Compound & Symmetry & Functional & Result & experiment \\
\hline
Y5Cu2Bi & I4/mcm & r2SCAN meta-GGA & volumetric mass density 6.26 g/cm^3; ΔE vs. competing phases 2 meV per atom; cohesive energy (E$_{coh}$) 4.25 eV per atom; density of states at the Fermi energy 0.95 per eV per atom & - \\
BaSm$_2$Te$_4$ & Pnma & r2SCAN meta-GGA & volumetric mass density 6.04 g/cm^3; ΔE vs. competing phases -33 meV per atom & - \\
Pd2AuH2 & I4/mmm & r2SCAN meta-GGA & volumetric mass density 12.65 g/cm^3; ΔE vs. competing phases 5 meV per atom; cohesive energy (E$_{coh}$) 3.35 eV per atom; density of states at the Fermi energy 0.18 per eV per atom & - \\
KCdAs & P4/nmm & r2SCAN meta-GGA & volumetric mass density 4.55 g/cm^3; ΔE vs. competing phases -102 meV per atom; cohesive energy (E$_{coh}$) 2.16 eV per atom & - \\
ZrMoSb4 & Cm & r2SCAN meta-GGA & volumetric mass density 7.97 g/cm^3; ΔE vs. competing phases 18 meV per atom; cohesive energy (E$_{coh}$) 3.88 eV per atom; density of states at the Fermi energy 0.07 per eV per atom & - \\
Ba(O$_2$)$_2$ & C2/c & r2SCAN meta-GGA & volumetric mass density 4.63 g/cm^3; ΔE vs. competing phases 58 meV per atom; cohesive energy (E$_{coh}$) 3.89 eV per atom; density of states at the Fermi energy 0.40 per eV per atom & - \\
GdI$_2$ & P6$_3$/mmc & r2SCAN+rVV10 & volumetric mass density 6.24 g/cm^3; ΔE vs. competing phases -71 meV per atom; cohesive energy (E$_{coh}$) 3.93 eV per atom & - \\
Y$_5$AsSe$_4$ & Immm & r2SCAN+rVV10 & volumetric mass density 5.83 g/cm^3; ΔE vs. competing phases 6 meV per atom; cohesive energy (E$_{coh}$) 5.59 eV per atom; density of states at the Fermi energy 0.45 per eV per atom & - \\
ZnIn$_3$AsSe$_4$ & P1 & r2SCAN+rVV10 & volumetric mass density 5.41 g/cm^3; ΔE vs. competing phases 5 meV per atom; cohesive energy (E$_{coh}$) 3.25 eV per atom & - \\
La$_{18}$Ni$_{12}$O$_{41}$ & Cm & r2SCAN meta-GGA & volumetric mass density 7.06 g/cm^3; ΔE vs. competing phases 9 meV per atom; cohesive energy (E$_{coh}$) 6.20 eV per atom & - \\
ordered As$_2$Se$_{1.5}$S$_{1.5}$ & Pmc2$_1$ & r2SCAN+rVV10 & volumetric mass density 4.55 g/cm^3; ΔE vs. competing phases 59 meV per atom; cohesive energy (E$_{coh}$) 3.06 eV per atom & As2Se1.5S1.5 (amorphous): density 3.92 g/cm³ \\
double perovskite Mn$_2$CrSbO$_6$ & - & r2SCAN+U+rVV10 & volumetric mass density 5.97 g/cm^3; ΔE vs. competing phases 17 meV per atom & - \\
Ba₂Cl₇Tm & No. 14 & r2SCAN+rVV10 & volumetric mass density 4.23 g/cm^3; ΔE vs. competing phases -12 meV per atom & - \\
tetragonal NaTaO3 & P4/mbm & r2SCAN+rVV10 & volumetric mass density 7.12 g/cm^3; ΔE vs. competing phases 11 meV per atom; cohesive energy (E$_{coh}$) 6.51 eV per atom & NaTaO3 (perovskite type, Pnma): density 7.119 g/cm³ (X-ray cell volume) \\
Li$_2$Mn$_3$F$_8$ & P4$_3$32 & r2SCAN+U & volumetric mass density 3.45 g/cm^3; ΔE vs. competing phases 41 meV per atom & - \\
K$_2$AgVS$_4$ & Fddd & r2SCAN meta-GGA & volumetric mass density 2.87 g/cm^3; ΔE vs. competing phases -9 meV per atom; cohesive energy (E$_{coh}$) 3.74 eV per atom & - \\